{"formula": "Li2Cd2Zn", "sg": "R-3m", "xc": "r2SCAN", "magnetization M [μB per atom]": 0.00}
{"formula": "Sr3Hg3Pb2Bi", "sg": "P3m1", "xc": "r2SCAN", "magnetization M [μB per atom]": 0.06}
{"formula": "BaIn2Br4", "sg": "Pmmn", "xc": "r2SCAN+rVV10", "magnetization M [μB per atom]": 0.00}
{"formula": "Rb2CdIn4As", "sg": "P4mm", "xc": "r2SCAN+rVV10", "magnetization M [μB per atom]": 0.00}
{"formula": "Pt3CdIn5", "sg": "P3m1", "xc": "r2SCAN", "magnetization M [μB per atom]": 0.00}
{"formula": "BaCaNI", "sg": "R3m", "xc": "r2SCAN+rVV10", "magnetization M [μB per atom]": 0.00}
{"formula": "ZnSe6", "sg": "C2", "xc": "r2SCAN", "magnetization M [μB per atom]": 0.00}
{"formula": "Al4CrO5(OH)5", "sg": "Cm", "xc": "r2SCAN+rVV10", "magnetization M [μB per atom]": 0.00}
{"formula": "RaPd(CN2)2", "sg": "P4/m", "xc": "r2SCAN", "magnetization M [μB per atom]": 0.00}
{"formula": "SrHgSn2O6", "sg": "Pmc21", "xc": "r2SCAN", "magnetization M [μB per atom]": 0.00}
{"formula": "Mg6SbPN2", "sg": "Imm2", "xc": "r2SCAN", "magnetization M [μB per atom]": 0.00}
{"formula": "K5Br7", "sg": "C2/m", "xc": "r2SCAN+rVV10", "magnetization M [μB per atom]": 0.00}